Simulation summary

[MACE-MPA-0 (machine-learned potential)] Co2Ni3PtCu8 (C2, #5): formation energy = 0.0 eV per atom
[GGA-PBEsol] IrCo2Ni (P-6m2, #187), (11-20) face, 3.9 Å thick: theoretical band gap = 0.0 eV